We ran a collision-limit estimate on PBE0-D3(BJ) on the gas-phase reaction TaMeCl4 → TaCl4 + Me (remark: not checked against measurements) and found that its log10 of an upper bound on the high-pressure rate constant in s⁻¹ (200 °C) is -6.4, its log10 of an upper bound on the high-pressure rate constant in s⁻¹ (300 °C) is -2.2 and its log10 of an upper bound on the high-pressure rate constant in s⁻¹ (400 °C) is 0.8.
We ran a collision-limit estimate on CCSD(T)//PBE0-D3(BJ) on the gas-phase reaction TaOF3 → TaOF2 + F (remark: not checked against measurements) and found that its log10 of an upper bound on the high-pressure rate constant in s⁻¹ (200 °C) is -51.4, its log10 of an upper bound on the high-pressure rate constant in s⁻¹ (300 °C) is -39.3 and its log10 of an upper bound on the high-pressure rate constant in s⁻¹ (400 °C) is -30.9.
When the gas-phase reaction Nb(NtBu)Br3 → Nb(NtBu)Br2 + Br is calculated with a collision-limit estimate on PBE0-D3(BJ) (remark: not checked against measurements), the log10 of an upper bound on the high-pressure rate constant in s⁻¹ (200 °C) is -23.5, the log10 of an upper bound on the high-pressure rate constant in s⁻¹ (300 °C) is -16.2 and the log10 of an upper bound on the high-pressure rate constant in s⁻¹ (400 °C) is -11.0.
When the gas-phase reaction SiEt → Si + Et is calculated with a collision-limit estimate on CCSD(T)//PBE0-D3(BJ) (remark: not checked against measurements), the log10 of an upper bound on the high-pressure rate constant in s⁻¹ (200 °C) is -12.6, the log10 of an upper bound on the high-pressure rate constant in s⁻¹ (300 °C) is -7.5 and the log10 of an upper bound on the high-pressure rate constant in s⁻¹ (400 °C) is -3.9.